Computed values

We ran r2SCAN-L on Ti6VAl5 (space group P2/m) and found that its D(E) averaged from about 0.4 eV below to about 0.4 eV above E_F is 0.923 states/eV per atom. When Fe4Ir8In3Ga (space group Pm-3m) is calculated with r2SCAN, the D(E) averaged from about 0.4 eV below to about 0.4 eV above E_F is 0.594 states/eV per atom, the spin polarization near the Fermi level is -49.99 % and the highest spin moment of any atom is 3.442 Bohr magnetons. We ran LAK on Hf4TiNbN6 (space group P3m1) (+5.4% shear strain between [0001] and [1-100]) and found that its D(E) averaged from about 0.4 eV below to about 0.4 eV above E_F is 0.325 states/eV per atom. When Pt6Cu8SnPb (space group P-1) (-1.5% biaxial strain in the (001) plane) is calculated with BEEF-vdW, the D(E) averaged from about 0.4 eV below to about 0.4 eV above E_F is 0.327 states/eV per atom. When MnPdPt2Ni2 (space group P2/m) is calculated with PBEsol, the D(E) averaged from about 0.4 eV below to about 0.4 eV above E_F is 1.299 states/eV per atom and the highest spin moment of any atom is 3.516 Bohr magnetons. We ran PBEsol on W4Cr9 (space group R-3m) (-1.6% biaxial strain in the (0001) plane) and found that its D(E) averaged from about 0.4 eV below to about 0.4 eV above E_F is 1.094 states/eV per atom, its total energy per atom referenced to zero strain is 10.88 meV per atom and its mean in-plane stress σ_∥ (positive = tensile) is -8.751 GPa. When C4N5Se3 (space group P-1) (+1% biaxial strain in the (001) plane) is calculated with rVV10 (remark: doubtful: the average over energy may be far from the value at the Fermi level itself, and can even change the other way), the D(E) averaged from about 0.4 eV below to about 0.4 eV above E_F is 0.193 states/eV per atom. We ran HSE06 on Ba3CaRu2Se9 (space group P-3m1) and found that its D(E) averaged from about 0.4 eV below to about 0.4 eV above E_F is 0.560 states/eV per atom. When CoGa2O6 (space group Pnnm) is calculated with PBEsol, the D(E) averaged from about 0.4 eV below to about 0.4 eV above E_F is 0.508 states/eV per atom, the spin polarization near the Fermi level is -68.89 % and the highest spin moment of any atom is 1.159 Bohr magnetons. We ran PBEsol on GdCo2Ge2 (space group I4/mmm) (+1.5% shear strain between [001] and [100]) and found that its D(E) averaged from about 0.4 eV below to about 0.4 eV above E_F is 0.727 states/eV per atom, its total energy per atom referenced to zero strain is 0.996 meV per atom and its shear stress is 1.390 GPa. We ran r2SCAN on Hf3ZrSb2As2 (space group P-3m1) (+3% biaxial strain in the (10-10) plane, other dimensions held) (remark: doubtful: the average over energy may be far from the value at the Fermi level itself, and can even change the other way) and found that its D(E) averaged from about 0.4 eV below to about 0.4 eV above E_F is 0.301 states/eV per atom. When Cu2ZnSnS4 (space group Aem2) is calculated with EV93, the D(E) averaged from about 0.4 eV below to about 0.4 eV above E_F is 0.256 states/eV per atom. When WMnFeGa (space group F-43m) is calculated with r2SCAN, the D(E) averaged from about 0.4 eV below to about 0.4 eV above E_F is 0.207 states/eV per atom. When In4Al2N5As (space group P3m1) is calculated with TPSS, the D(E) averaged from about 0.4 eV below to about 0.4 eV above E_F is 0.179 states/eV per atom. We ran r2SCAN+rVV10 on Pt2Ti2MoWS12 (space group C2) (on the lattice of Pt2Sn2MoWS12) and found that its D(E) averaged from about 0.4 eV below to about 0.4 eV above E_F is 0.281 states/eV per atom, its spin polarization near the Fermi level is 1.95 % and its highest spin moment of any atom is 2.049 Bohr magnetons. When MgMnRu4Ga2 (space group P4/mmm) (P4/mmm order with 100% unlike pairs) is calculated with OFR2, the D(E) averaged from about 0.4 eV below to about 0.4 eV above E_F is 0.817 states/eV per atom, the spin polarization near the Fermi level is 8.77 % and the highest spin moment of any atom is 2.523 Bohr magnetons. When V12As3P (space group Fm-3) is calculated with r2SCAN (remark: doubtful: the average over energy may be far from the value at the Fermi level itself, and can even change the other way), the D(E) averaged from about 0.4 eV below to about 0.4 eV above E_F is 0.681 states/eV per atom. We ran HISS on Ca7Bi3O2 (space group I4/mmm) and found that its D(E) averaged from about 0.4 eV below to about 0.4 eV above E_F is 0.328 states/eV per atom. We ran r2SCAN+rVV10 on ordered HfS1.25Te0.75 (space group P3m1) and found that its D(E) averaged from about 0.4 eV below to about 0.4 eV above E_F is 0.234 states/eV per atom. When Sr3Au6Zn3AlGa2 (space group F222) (-1.5% biaxial strain in the (010) plane) is calculated with PBEsol, the D(E) averaged from about 0.4 eV below to about 0.4 eV above E_F is 0.454 states/eV per atom, the total energy per atom referenced to zero strain is 1.495 meV per atom and the mean in-plane stress σ_∥ (positive = tensile) is -0.732 GPa. When SrCaNb2O6 (space group Pmn21) (+0.75% uniaxial strain along [010]) is calculated with WC, the D(E) averaged from about 0.4 eV below to about 0.4 eV above E_F is 0.298 states/eV per atom. We ran optB88-vdW on IrRh5Al8 (space group P2/m) and found that its D(E) averaged from about 0.4 eV below to about 0.4 eV above E_F is 0.422 states/eV per atom. When La2Y3PdPt (space group P-1) (-0.75% biaxial strain in the (001) plane) is calculated with r2SCAN, the D(E) averaged from about 0.4 eV below to about 0.4 eV above E_F is 1.104 states/eV per atom, the total energy per atom referenced to zero strain is 0.786 meV per atom and the mean in-plane stress σ_∥ (positive = tensile) is -0.625 GPa. When ScCu7O12 (space group Im-3) is calculated with r2SCAN, the D(E) averaged from about 0.4 eV below to about 0.4 eV above E_F is 0.370 states/eV per atom. When VMo3B4 (space group Pm) is calculated with PBEsol, the D(E) averaged from about 0.4 eV below to about 0.4 eV above E_F is 0.505 states/eV per atom. We ran PBEsol on Ni7Zn3 (space group C2/m) (spins alternating (010) planes) (remark: doubtful: a label or description may not fit the structure that was computed) and found that its D(E) averaged from about 0.4 eV below to about 0.4 eV above E_F is 1.147 states/eV per atom, its highest spin moment of any atom is 0.256 Bohr magnetons and its E − E(FM start) is 3.29 meV per Ni atom. When Fe2Pd3 (space group Cmcm) (spins up-up-down-down) is calculated with HSE06, the D(E) averaged from about 0.4 eV below to about 0.4 eV above E_F is 0.375 states/eV per atom, the highest spin moment of any atom is 3.476 Bohr magnetons and the energy difference E − E(ferromagnetic start) is 49.52 meV per Fe atom. We ran TASK on Os2PO5 (space group I41/amd) (-3% uniaxial strain along [001]) and found that its D(E) averaged from about 0.4 eV below to about 0.4 eV above E_F is 0.108 states/eV per atom. When ordered ZrS1.2Te0.8 (space group P3m1) is calculated with r2SCAN+D3(BJ), the D(E) averaged from about 0.4 eV below to about 0.4 eV above E_F is 0.256 states/eV per atom. We ran HSE06 on SrIn5O8 (space group F-43m) and found that its D(E) averaged from about 0.4 eV below to about 0.4 eV above E_F is 0.081 states/eV per atom. We ran r2SCAN on Zn8Se5STe2 (space group F222) and found that its D(E) averaged from about 0.4 eV below to about 0.4 eV above E_F is 0.261 states/eV per atom. When Ir2Pd2CoNi3Si4 (space group Amm2) is calculated with BEEF-vdW, the D(E) averaged from about 0.4 eV below to about 0.4 eV above E_F is 0.554 states/eV per atom.